Computed values

## MoFeIr$_{6}$ (space group P4/mmm), point defect W$_{\mathrm{Mo}}$, sublattice concentration 1/4
MS1 results
remark: not the ground state; doubtful: it includes the strain energy of another functional's geometry
substitution energy: -0.09 eV